orthorhombic V2ZnO6 in Amm2, no. 38 was studied in DFT-PBEsol, where its formation enthalpy equals -2.11 eV per atom.
tetragonal Ga2RuCa in P4/mmm, no. 123 was studied in SCAN, where its formation enthalpy equals -0.40 eV per atom.
TiNbAl6 in C2/m was studied in SevenNet-l3i5 (machine-learned potential), where its formation enthalpy equals -0.43 eV per atom.
Within RPA@r2SCAN, TaNbCr4 in F-43m is found to have a formation enthalpy of -0.09 eV per atom.
monoclinic Zn3Mg3S2Se4 in Cm, no. 8 was studied in DFT-PBEsol, where its formation enthalpy equals -1.00 eV per atom.
Within MS-B86bl, tetragonal ZnPd3In2 in P4/mmm, no. 123 is found to have a formation enthalpy of -0.53 eV per atom.
Within DFT-PBEsol, TaTiGe in I4/mmm is found to have a formation enthalpy of -0.49 eV per atom.
tetragonal ZnPdPtHf in I-4m2, no. 119 was studied in DFT (r2SCAN), where its formation enthalpy equals -0.85 eV per atom.
tetragonal InZnGe in P4/nmm, no. 129 was studied in DFT-PBEsol, where its formation enthalpy equals 0.13 eV per atom.
orthorhombic SnIr3Ti3Li3Si2 in Imm2, no. 44 was studied in r2SCAN+D3(BJ)-ATM, where its formation enthalpy equals -0.89 eV per atom.
Within DFT (LDA), Ca2CN2I2 in C2/m (remark: doubtful: it includes the strain energy of another functional's geometry) is found to have a formation enthalpy of -1.46 eV per atom.
Within r2SCAN+rVV10, orthorhombic Ni2Rh3Ca2B4 in Fmmm, no. 69 is found to have a formation enthalpy of -0.52 eV per atom.
monoclinic Al2Ga2Ba2Se7S in Cm, no. 8 was studied in DFT (r2SCAN), where its formation enthalpy equals -1.42 eV per atom.
Within BEEF-vdW, monoclinic Au2Ca2AsP in C2/m, no. 12 is found to have a formation enthalpy of -0.84 eV per atom.
tetragonal Au2BrI in P-421m, no. 113 was studied in DFT (r2SCAN) (remark: doubtful: it includes the strain energy of another functional's geometry), where its formation enthalpy equals -0.22 eV per atom.
Within r2SCAN+D3(BJ), monoclinic Ti3HfN4Br4 in Pm, no. 6 is found to have a formation enthalpy of -1.75 eV per atom.
Sc2NS in R3m was studied in r2SCAN+SOC, where its formation enthalpy equals -2.08 eV per atom.
Within vdW-DF-cx, orthorhombic NiIr2La2 in Immm, no. 71 (remark: doubtful: it includes the strain energy of another functional's geometry) is found to have a formation enthalpy of -0.51 eV per atom.
Nb2Pd3 in Immm was studied in hybrid DFT (HSE06), where its formation enthalpy equals -0.44 eV per atom.
orthorhombic Ni2Co2RhNb in Imm2, no. 44 was studied in PET-OMat-S (machine-learned potential), where its formation enthalpy equals -0.18 eV per atom.
tetragonal AuAgPt2Zr8 in I4/mmm, no. 139 was studied in SOGGA, where its formation enthalpy equals -0.49 eV per atom.
GeP in R3m was studied in r2SCAN-L (remark: doubtful: it includes the strain energy of another functional's geometry), where its formation enthalpy equals -0.01 eV per atom. In the lab, GeP (C2/m) shows a formation enthalpy of -21 kJ/mol, or -0.109 eV/atom (298.15 K).
Within BEEF-vdW, tetragonal Cu2Nb in I4/mmm, no. 139 is found to have a formation enthalpy of 0.08 eV per atom.
tetragonal GaYP2 in P-4m2, no. 115 was studied in DFT (r2SCAN), where its formation enthalpy equals -0.73 eV per atom.
Cs4AuBr3 in Cmmm was studied in rSCAN (remark: doubtful: it includes the strain energy of another functional's geometry), where its formation enthalpy equals -1.62 eV per atom.
Within PET-OMat-S (machine-learned potential), rhombohedral Cu3Ba in R-3m, no. 166 is found to have a formation enthalpy of -0.04 eV per atom.
Within DFT-PBEsol, trigonal Mg6Te5S in P31m, no. 157 is found to have a formation enthalpy of -0.91 eV per atom.
monoclinic Hf2La2O7 in C2/m, no. 12 was studied in TM, where its formation enthalpy equals -3.47 eV per atom.
Within rVV10, InPS3 in C2/m is found to have a formation enthalpy of -0.27 eV per atom.
Within DFT (r2SCAN), cubic PdYLiGe in F-43m, no. 216 is found to have a formation enthalpy of -0.79 eV per atom.
Within DFT (LDA), CuAl in Amm2 (remark: doubtful: it includes the strain energy of another functional's geometry) is found to have a formation enthalpy of -0.03 eV per atom. When CuAl (C2/m) is measured, the formation enthalpy is -9.5 kcal/mol (298 K).
tetragonal Al3Ga2As5 in I-4m2, no. 119 was studied in DFT (LDA), where its formation enthalpy equals -0.41 eV per atom.